Compound & Space group & System & Method & Calculated E$_{g}$ [eV] \\
\hline
Sn$_{5}$ZrN$_{8}$ & F$\bar{4}$3m & - & PBEsol & 0.75 \\
Bi3Sb & R3m & +0.5% biaxial strain in the (0001) plane & B3LYP & 0.00 \\